| Formula | Method | Reaction enthalpy at 298 K [kJ/mol] |
|---|---|---|
| protolytic elimination of HCl from GeCl4 + CH3CH2OH to form GeCl3OCH2CH3 in the gas phase | PW6B95-D3(BJ)//ωB97X-D3(BJ) | 17.2 |